DFT results

formula  system  theory  result
gaseous GeCl4(PMe3)  name: tetrachloro(trimethylphosphine)germanium  ωB97M-V//ωB97X-D3(BJ)  change in the cation's energy on relaxing from the neutral's geometry (the cation is in loosely held pieces) -2.05 eV; change in the anion's energy on relaxing from the neutral's geometry -1.10 eV
gaseous C2F5Cl  name: chloropentafluoroethane  ωB97M-V//ωB97X-D3(BJ)  change in the cation's energy on relaxing from the neutral's geometry -0.97 eV
gaseous BCl(NH2)2  name: diaminochloroborane  ωB97M-V//ωB97X-D3(BJ)  change in the cation's energy on relaxing from the neutral's geometry -0.15 eV
gaseous BBr3(NCMe)  name: (acetonitrile)tribromoboron  ωB97M-V//ωB97X-D3(BJ)  change in the cation's energy on relaxing from the neutral's geometry -0.45 eV; change in the anion's energy on relaxing from the neutral's geometry -1.40 eV
gaseous PhCHO  name: benzaldehyde  ωB97M-V//ωB97X-D3(BJ)  change in the cation's energy on relaxing from the neutral's geometry -0.16 eV; change in the anion's energy on relaxing from the neutral's geometry -0.19 eV
gaseous Zn(OAc)2  name: bis(acetato)zinc  ωB97M-V//ωB97X-D3(BJ)  change in the cation's energy on relaxing from the neutral's geometry (the cation is rearranged) -0.79 eV
gaseous SiCl2(OH)2  name: dichlorodihydroxysilane  ωB97M-V//ωB97X-D3(BJ)  change in the cation's energy on relaxing from the neutral's geometry -0.69 eV
gaseous AlH2Et  name: ethyldihydridoaluminium  ωB97M-V//ωB97X-D3(BJ)  change in the cation's energy on relaxing from the neutral's geometry -0.92 eV